Simulation summary

At the HSE06 on r²SCAN geometries level, an O atom (bonded to 1 In and 2 Ga; 2.61 Å from the defect) at interstitial H (charge -1; as H on metal; nearest metals In at 1.8 Å, Ga at 2.5 Å, Ga at 2.7 Å, Ga at 2.9 Å and Ga at 3.0 Å) in amorphous In-Ga oxide (In:Ga = 1:5) (remark: such values missed their lab check; a learned potential made the glass; usually not the lowest form at this charge) shows a nuclear quadrupole coupling constant C_Q of ¹⁷O of 5.96 MHz.
According to HSE06 on r²SCAN geometries, an O atom (bonded to 2 In and 1 Ga; 3.87 Å from the defect) at interstitial H (charge +1; as a hydroxyl; nearest metals Ga at 2.4 Å, In at 2.6 Å, Ga at 2.7 Å, In at 2.7 Å and Ga at 2.8 Å) in non-crystalline In-Ga oxide of metal composition In:Ga = 2:1 (remark: such values missed their lab check; a learned potential made the glass) has a nuclear quadrupole coupling constant C_Q of ¹⁷O of 6.00 MHz.
According to DFT (r2SCAN), an O atom (bonded to 4 In; 3.26 Å from the defect) at interstitial H (charge -1; as a hydroxyl; nearest metals In at 2.6 Å, In at 2.8 Å, In at 2.8 Å, In at 2.8 Å and In at 2.8 Å) in non-crystalline In-Zn oxide of metal composition In:Zn = 5:1 (remark: such values missed their lab check; a learned potential made the glass; it may ionize in a larger cell; metals trap two of the electrons, and in HSE06 such forms are almost never as stable as charge +1; includes a lasting rearrangement of the glass) has a nuclear quadrupole coupling constant C_Q of ¹⁷O of 2.45 MHz and a ηQ of 0.87.
At the r²SCAN with semicore states level, an O atom (bonded to 4 In at 2.18 to 2.23 Å) in amorphous In-Ga-Zn oxide (In:Ga:Zn = 3:2:1) (defect-free, quenched sample 8) (remark: such values missed their lab check; a learned potential made the glass) shows a nuclear quadrupole coupling constant C_Q of ¹⁷O of -1.91 MHz.
At the LAK on r²SCAN geometries level, an O atom (bonded to 1 In, 1 Ga and 1 Zn; 3.05 Å from the defect) at an O vacancy holding one H (charge -1; as H on metal; the missing O was bonded to 1 In, 2 Ga and 1 Zn; nearest metals Ga at 1.6 Å, Ga at 1.8 Å, Zn at 2.5 Å, In at 2.8 Å and Ga at 3.3 Å) in non-crystalline In–Ga–Zn oxide with [In]:[Ga]:[Zn] = 2:3:1 (remark: such values missed their lab check; a learned potential made the glass; metals trap two of the electrons, and in HSE06 such forms are almost never as stable as charge +1) shows a nuclear quadrupole coupling constant C_Q of ¹⁷O of 4.26 MHz.
At the LAK on r²SCAN geometries level, an O atom (bonded to 3 Ga; 2.93 Å from the defect) at an O vacancy holding one H (charge +1; as H on metal; the missing O was bonded to 2 Ga and 1 Zn; nearest metals Zn at 1.9 Å, Ga at 2.0 Å, Ga at 2.4 Å, Zn at 3.2 Å and Ga at 3.3 Å) in non-crystalline Ga-Zn oxide of metal composition Ga:Zn = 1:2 (remark: such values missed their lab check; a learned potential made the glass) shows a nuclear quadrupole coupling constant C_Q of ¹⁷O of 4.59 MHz.
According to LAK on r²SCAN geometries, an O atom (bonded to 2 Ga and 1 Zn; 2.60 Å from the defect) at an O vacancy holding one H (charge +1; as H on metal; the missing O was bonded to 2 Ga and 1 Zn; nearest metals Ga at 1.8 Å, Ga at 1.9 Å, Zn at 2.6 Å, Zn at 2.9 Å and Ga at 3.3 Å) in non-crystalline Ga-Zn oxide of metal composition Ga:Zn = 1:1 (remark: such values missed their lab check; a learned potential made the glass) has a nuclear quadrupole coupling constant C_Q of ¹⁷O of 3.16 MHz.
At the LAK on r²SCAN geometries level, an O atom (bonded to 2 In and 2 Ga; 3.58 Å from the defect) at an O vacancy (charge +2; the missing O was bonded to 2 In and 1 Ga; nearest metals In at 1.9 Å, In at 2.3 Å, Ga at 2.6 Å, Ga at 3.1 Å and In at 3.2 Å) in non-crystalline In-Ga oxide of metal composition In:Ga = 1:1 (remark: such values missed their lab check; a learned potential made the glass) shows a nuclear quadrupole coupling constant C_Q of ¹⁷O of 2.41 MHz.
According to HSE06 on r²SCAN geometries, an O atom (bonded to 4 In; 3.85 Å from the defect) at interstitial H (charge -1; as H on metal; nearest metals Ga at 1.6 Å, In at 2.8 Å, In at 3.1 Å, In at 3.3 Å and Ga at 3.3 Å) in non-crystalline In–Ga–Zn oxide with [In]:[Ga]:[Zn] = 4:1:1 (remark: such values missed their lab check; a learned potential made the glass; usually not the lowest form at this charge) has a nuclear quadrupole coupling constant C_Q of ¹⁷O of 2.01 MHz.
At the LAK on r²SCAN geometries level, an O atom (bonded to 2 Ga and 2 Zn; 3.26 Å from the defect) at interstitial H (charge +1; as a hydroxyl; nearest metals Zn at 2.3 Å, Ga at 2.5 Å, Ga at 2.6 Å, Zn at 2.7 Å and Ga at 3.1 Å) in non-crystalline In–Ga–Zn oxide with [In]:[Ga]:[Zn] = 1:3:6 (remark: such values missed their lab check; a learned potential made the glass) shows a nuclear quadrupole coupling constant C_Q of ¹⁷O of -3.77 MHz.
According to HSE06 on r²SCAN geometries, an O atom (bonded to 1 In and 2 Ga; 3.85 Å from the defect) at an O vacancy (charge 0; the missing O was bonded to 3 In and 1 Ga; nearest metals Ga at 1.6 Å, In at 2.0 Å, In at 2.3 Å, In at 2.7 Å and Ga at 3.4 Å) in non-crystalline In-Ga oxide of metal composition In:Ga = 3:1 (remark: such values missed their lab check; a learned potential made the glass; it may ionize in a larger cell) has a nuclear quadrupole coupling constant C_Q of ¹⁷O of 4.66 MHz.
At the DFT (r2SCAN) level, an O atom (bonded to 3 In and 1 Zn; 3.53 Å from the defect) at interstitial H (charge -1; as H on metal; nearest metals Zn at 1.6 Å, In at 2.2 Å, Zn at 2.4 Å, In at 3.1 Å and Zn at 3.1 Å) in non-crystalline In-Zn oxide of metal composition In:Zn = 1:2 (remark: such values missed their lab check; a learned potential made the glass; usually not the lowest form at this charge) shows a nuclear quadrupole coupling constant C_Q of ¹⁷O of -1.84 MHz and a ηQ of 0.77.